PtPdSi [Amm2] by PBEsol => DOS within ~0.2 eV of E<sub>F</sub> 0.208 states/eV per atom
TiNb<sub>2</sub>Mo [Fm-3m], (110) facet, 6.8 Å thin film by LDA => DOS within ~0.2 eV of E<sub>F</sub> 1.494 states/eV per atom
SrAgBi [R-3m], (11-20) facet, 10.0 Å thin film by PBEsol => DOS within ~0.2 eV of E<sub>F</sub> 0.267 states/eV per atom
RhPt2Al3 [P4/mmm], (110) surface, 8.2 Å film by PBEsol => DOS within ~0.2 eV of E<sub>F</sub> 0.366 states/eV per atom